A Pb_Zn center in ilmenite-type zinc metasilicate [No. 148] (on 1 of 14 sublattice sites) was studied in HSE, where its cell parameter a equals 4.768 Å, its lattice parameter c equals 14.10 Å, its average bond length at the dopant site (3 nearest neighbors) equals 2.225 Å and its atomic volume change ΔΩ/Ω_0 equals 3.123 %. Within HSE, a neutral Li interstitial in Al4N2PAs [P3m1] (32-atom cell, from the pure elements) (remark: doubtful: it includes the strain energy of another functional's geometry) is found to have a defect formation energy of 0.78 eV. Cl substituting for Br (site 1 of 5) in CsHf2Br9 [P2/c] (2.78% Cl) was studied in r2SCAN+D3(BJ)-ATM, where its calculated largest energy gap near the Fermi level equals 3.431 eV and its calculated electronic gap between occupied and empty levels equals 3.431 eV. B2 neptunium monoarsenide was studied in HSE, where its magnetic moment equals 1.98 μ_B/atom. A (010)-oriented surface of CaMg₂Rh [No. 62] (11.7-Å-thick slab) was studied in GGA-PBEsol, where its WF equals 3.32 eV. A neutral Ba vacancy in BaOsO3 [Pm-3m] (35-atom cell, from the pure elements) was studied in HSE (remark: doubtful: it includes the strain energy of another functional's geometry), where its defect formation energy equals 5.05 eV. Within WC, a (010)-oriented surface of MgPb₄Se₅ [No. 12] (8.4-Å-thick slab) (remark: doubtful: it includes the strain energy of another functional's geometry) is found to have a surface energy γ of 0.45 J/m². Within GGA-PBEsol, a Ga_Sn center in Ti₃Sn [No. 221] (on 1 of 8 sublattice sites) is found to have a DOS near E_F (about ±0.4 eV) of 1.423 states/eV per atom. A (001)-oriented surface of YScSi [No. 139] (7.6-Å-thick slab) was studied in r²SCAN, where its avg. NN distance r_NN equals 2.951 Å, its z_max − z_min of the slab's atomic positions equals 5.310 Å and its shortest nearest-neighbor distance equals 2.896 Å. The (010) surface of Mg2B [C2/m] (9.4 Å film) was studied in GGA-PBEsol, where its surface energy γ equals 1.26 J/m². Within HSE, a Sn_Ge center in MgYGe [No. 139] (on 1 of 10 sublattice sites) is found to have an energy of substitution of 0.36 eV. Within HSE12s, a (001)-oriented surface of Ba₅P₄ [No. 64] (4.2-Å-thick slab) is found to have a conduction band minimum below the vacuum level of 1.43 eV. Within HSE, a film, in (001) orientation, of ordered Mg₂In₂.₅Ga₀.₅ (~14 Å thick, indexed on the ordered crystal's axes, outermost In replaced by Al) is found to have a calculated band-gap energy of 0.00 eV. Within MACE-MPA-0 (machine-learned potential), Sc₅Ag₄Zn [No. 123] is found to have an E_f of -0.30 eV atom⁻¹. A (110)-oriented surface of VPd₅Cu₄ [No. 123] (8.5-Å-thick slab) was studied in HSE, where its DOS near E_F (about ±0.2 eV) equals 0.227 states/eV per atom, its degree of spin polarisation around E_F equals 8.93 % and its largest single-site spin moment (m_max) equals 2.480 μ_B. A Mo_Nb center (next to 1 C and 4 N) in AlNbCN [No. 156] (on 1 of 12 sublattice sites) was studied in r²SCAN, where its energy of substitution equals 1.33 eV. A (100)-oriented surface of La₂Rh₂Au [No. 127] (11.1-Å-thick slab) was studied in r²SCAN, where its surface energy γ equals 1.11 J/m². A neutral Ca vacancy in Ca2BiO4 [Fd-3m] (56-atom cell) was studied in LDA, where its DOS near E_F (about ±0.4 eV) equals 0.291 states/eV per atom. CoCuCrS₄ [No. 16] was studied in rVV10, where its bulk modulus B_0 equals 32 GPa. The (110) surface of Mn2CoSn [F-43m] (4.2 Å film) was studied in GGA-PBEsol (remark: doubtful: the cells may be in different spin or electronic states, so their differences needn't come from the stated change), where its DOS near E_F (about ±0.2 eV) equals 0.894 states/eV per atom, its degree of spin polarisation around E_F equals -28.59 % and its largest single-site spin moment (m_max) equals 3.660 μ_B. Within r²SCAN, a (110)-oriented surface of Cs₂ScAgF₆ [No. 225] (9.5-Å-thick slab) is found to have a surface energy γ of 0.38 J/m². Within GGA-PBEsol, KVCl₆ [No. 44] is found to have a cell parameter a of 6.769 Å, a lattice constant b of 6.791 Å, a lattice parameter c of 9.556 Å, a density ρ of 2.289 g/cm³, an avg. NN distance r_NN of 2.395 Å and an average distance d_avg from K to the 12 nearest atoms of 3.389 Å. Within r2SCAN+rVV10, a Ga_Pt center in CoPtGe₄ [No. 166] (on 1 of 4 sublattice sites) is found to have an energy of substitution of 1.89 eV. A neutral Bi-on-Ir antisite in Ir2BiO6 [P-31m] (27-atom cell, from the pure elements) was studied in HSE (remark: not the ground state; doubtful: it includes the strain energy of another functional's geometry), where its defect formation energy equals -0.62 eV.